Simulation summary

With r²SCAN+rVV10, we obtain for CaSb3 (space group P-1) a number of 5s electrons per antimony atom in filled states of 1.8, an occupied Sb 5s band centre relative to EF of -9.10 eV, a number of 5p electrons per antimony atom in filled states of 3.6 and an occupied Sb 5p band centre relative to EF of -2.63 eV.
Calculations on Ag2PbPuCl8 (space group P-1) with r²SCAN+rVV10 yield a magnitude of the Pu spin magnetic moment with spin-orbit coupling of 3.81 μB and a total ms (with SOC) of 3.85 μB per formula unit.
Calculations on CsRbCoBr4 (space group P21/m) with r²SCAN+U+rVV10 yield a ΘCW of -8.2 K.
With r²SCAN + spin-orbit coupling, we obtain for C12H10Cl2N6S2Zn (space group #15) a magnitude of the valence-band spin splitting of 0.00 meV, an α (VB spin splitting) of 0.00 eV Å, a CB spin splitting of 0.00 meV and a conduction-band spin-splitting coefficient α of 0.00 eV Å.
With r2SCAN, we obtain for NpFeCoP2 (space group #119) a ⟨q_Bader⟩(Np) of 1.49 e, a ⟨q_Bader⟩(Fe) of 0.20 e, a ⟨q_Bader⟩(Co) of 0.02 e and a ⟨q_Bader⟩(P) of -0.86 e.
With r2SCAN, we obtain for La3AgGa (space group #63) (remark: metallic, and in good metals electrons carry most of the heat) a bulk/shear modulus ratio of 2.06, a speed of sound (longitudinal) of 3.07 km s⁻¹, a transverse sound velocity of 1.66 km s⁻¹, an average sound speed v_avg of 1.86 km s⁻¹, a Debye temperature θD of 178 K and a κL,min of 0.37 W/mK.
With r2SCAN, we obtain for Sr3Ir2Ge3 (space group #63) a Fermi-level DOS projected onto Sr 4d orbitals (per eV per Sr atom) of 0.33, a Fermi-level DOS projected onto Ir 5d orbitals (per eV per Ir atom) of 0.53, a Fermi-level DOS projected onto Ge 4s orbitals (per eV per Ge atom) of 0.029 and a Fermi-level DOS projected onto Ge 4p orbitals (per eV per Ge atom) of 0.49.
With r²SCAN+U shifted to the HSE06 gap, we obtain for CaMg14FeO16 (space group #47) a long-wavelength limit of the optical refractive index n∞ of 1.76, an electronic dielectric constant of 3.09, a refractive index at 589 nm of 1.78, a static electronic birefringence of 0.014, a Δn(589 nm) of 0.015 and a νd of 50.
Calculations on K4CeHo3O8 (space group R-3m) with r²SCAN+U yield a m*_DOS (electrons) of 0.47 m₀, an effective density of states in the conduction band at room temperature of 8e+18 cm^-3, a gap to the next-higher conduction band in the same spin channel of 0.12 eV, a spin splitting between the conduction band edges of 0.10 eV, a DOS effective mass m*_DOS (holes) of 13 m₀ and an effective density of states in the valence band at room temperature of 1.2e+21 cm^-3.
Calculations on Zr6IrGa2 (space group P-62m) with r2SCAN yield a total DOS at the Fermi energy calculated with SOC of 1.10 per eV per atom.
With r2SCAN, we obtain for Ca4Ir (space group I41/amd) an absorptive part of the interband relative permittivity at 3 eV of 5.6 and an absorptive part of the interband relative permittivity at 5 eV of 3.8.
With r2SCAN, we obtain for Ca5Pt2In (space group #140) a formation energy from the elements of -0.79 eV atom⁻¹.
Calculations on LaAgAs (space group P63/mmc) with r2SCAN yield a D(EF) of 0.81 per eV per atom.
With r²SCAN+rVV10 shifted to the HSE06 gap, we obtain for C6H6ONBr (space group P21) a direct-transition absorption onset at α = 1 × 10⁴ cm⁻¹ of 4.79 eV, a calculated absorption onset energy minus bandgap of 0.03 eV, a direct-transition absorption onset at α = 10 × 10⁴ cm⁻¹ of 4.84 eV, an absorption coefficient at 589 nm from direct transitions of 0.00 per μm and an ideal solar cell efficiency η (thickness L = 0.5 μm, direct absorption) of 0.0 %.
With r2SCAN, we obtain for Sr2CaRh2 (space group Immm) a modulus of rigidity of 19.5 GPa, a tensile modulus of 50.7 GPa, a lateral contraction ratio ν of 0.30, a mass per unit volume of 5.24 g/cm^3, a bulk modulus of 40.2 GPa and a universal anisotropy index A^U of 0.96.
With r²SCAN+rVV10, we obtain for C16H14F3N5O (space group #4) a calculated energy gap of 3.54 eV.
Calculations on C12H24B2F8GdNa5O21 (space group #155) with r²SCAN+rVV10 yield a magnetisation μ0M of 0.12 T.
Calculations on AgNi2O4 (space group #166) with r²SCAN+U yield a Fermi-level DOS projected onto Ag 4d orbitals (per eV per Ag atom) of 0.47, a Fermi-level DOS projected onto Ni 3d orbitals (per eV per Ni atom) of 0.28 and a Fermi-level DOS projected onto O 2p orbitals (per eV per O atom) of 0.45.
With r2SCAN, we obtain for TaNb6W5 (space group #71) a volume-normalised absorption cross-section of a small spherical particle in water over 400–700 nm of 12 μm²/μm³ and a volume-normalised absorption cross-section of a small spherical particle in water over 700–1350 nm of 4.5 μm²/μm³.
With r²SCAN+rVV10, we obtain for Tl2BaPuBr8 (space group #10) a calculated energy gap of 0.55 eV.
Calculations on Ba5Bi2 (space group #15) with r²SCAN+rVV10 yield a bulk modulus B of 19 GPa.
Calculations on LiInSn2Cl6 (space group #146) with r²SCAN+rVV10 yield a formation energy from the elements of -1.29 eV atom⁻¹.
With r2SCAN, we obtain for CaY2ScS4 (space group #10) an elastic stiffness C44 of 74.8 GPa, an elastic stiffness C55 of 74.9 GPa, an elastic stiffness C66 of 56.0 GPa, an elastic stiffness C15 of -27.1 GPa, an elastic stiffness C25 of 27.8 GPa and an elastic stiffness C35 of -1.4 GPa.
With r²SCAN+rVV10, we obtain for La3Y2Se6 (space group R-3m) a reflectance at 450 nm of 19 %, a reflectance at 550 nm of 18 %, a reflectance at 633 nm of 13 % and a reflectance at 650 nm of 12 %.